Q: What does DFT-r2SCAN give for Sb substituting for Mo in MoP (P3m1) (1 in 18)?
A: The lattice constant a is 3.273 Å, the lattice constant c is 3.194 Å, the mean distance from the doped site to its 6 nearest neighbours is 2.618 Å and the change in volume per atom is 2.744 %.